compound, space group, case, method, remark, result
Sn3N4, P31c, "+2.4% uniaxial deformation along [1-100], cell otherwise fixed", SevenNet-l3i5 (machine-learned potential), -, "energy relative to the unstrained cell 5.204 meV/atom; uniaxial stress, positive in tension 3.949 GPa"
W2SSeTe2, P3m1, "biaxial ε∥ = -1.5%, (0001) plane", SevenNet-0+D3(BJ) (machine-learned potential), -, "energy relative to the unstrained cell 4.655 meV/atom; mean in-plane stress, positive in tension -2.323 GPa"
Al3GaSc2N6, Cm, "+2% biaxial strain in (100), no Poisson relaxation", PET-OMAD-S+D3(BJ) (machine-learned potential), -, "energy relative to the unstrained cell 12.84 meV/atom; mean in-plane stress, positive in tension 10.64 GPa"
3C-SiC, -, "biaxial ε∥ = +3%, (111) plane", PET-OMAD-S (machine-learned potential), -, "energy relative to the unstrained cell 30.51 meV/atom; mean in-plane stress, positive in tension 14.88 GPa"
rutile SnO2, P4_2/mnm, "biaxial ε∥ = -1.6%, (001) plane", PBEsol, -, "energy relative to the unstrained cell 6.205 meV/atom; mean in-plane stress, positive in tension -4.848 GPa"
NbTa2N3, P-6, "biaxial ε∥ = +0.5%, (0001) plane", SevenNet-l3i5 (machine-learned potential), -, "energy relative to the unstrained cell 0.978 meV/atom; mean in-plane stress, positive in tension 2.678 GPa"
Ti2SrBaO6, Amm2, "biaxial ε∥ = +2.4%, (001) plane", rigid-ion Morse (force field), doubtful, "energy relative to the unstrained cell 14.80 meV/atom; mean in-plane stress, positive in tension 7.640 GPa"
Al3PAs2, I-4m2, +2.25% uniaxial strain along [100], GFN1-xTB (tight binding), -, "energy relative to the unstrained cell 2.771 meV/atom; uniaxial stress, positive in tension 1.789 GPa"